DFT results

amorphous SiO2 with 4.1 OH per nm², etch step (*O)SiF3 + HCl(g) → *OH + SiClF3(g) (HCl breaking the last Si-O back bond; once the site has reacted with 2 HF), at a site where one Si atom starts bonded to F at 1.56, F at 1.57, F at 1.57, O at 1.60 Å, 1.45 nm² cell by ωB97M-V//r2SCAN+rVV10 with a CCSD(T) cluster correction (remark: not checked against measurements; one patch of a glass that a learned potential made; one site of one small amorphous model; the surface is metastable, as it has a lower form) → initial-state adsorption energy E_ads (negative values indicate binding) -0.35 eV, reaction energy from the separated reactants to the separated products 0.62 eV, ΔE_rxn (separated reactants → adsorbed products, before desorption) 0.24 eV
Si(100)-(2×1)-H with singly H-terminated dimer atoms, reaction Si-H* + MoO2Cl2 → Si-MoO2Cl* + HCl (ligand exchange on a hydrogen-ended surface), surface supercell of 1.18 nm² by RPBE//r2SCAN+rVV10 (remark: not checked against measurements) → binding energy before reaction (negative if bound) 0.42 eV, reaction energy from separated reactants to separated products 1.07 eV, ΔE_rxn from the separated reactants to the adsorbed products, prior to desorption 1.30 eV, energy cost of desorbing the gaseous product from the surface -0.23 eV